First-principles data

compound  space group  method  remark  result
AuTaF6  P42/mcm  HSE06  -  theoretical minimum direct band gap 3.631 eV
Cs2GeS3  No. 12  r²SCAN+D3(BJ)-ATM  doubtful  directional harmonic mean hole mass ⟨1/m_h*⟩⁻¹ 2.038 m_e
Zn2Hg2MgSe5  No. 44  HSE06  -  formation enthalpy -0.7 eV/atom
InGaAl4P2Bi4  No. 8  PET-OMat-S (machine-learned potential)  -  volume per atom 30 A^3/atom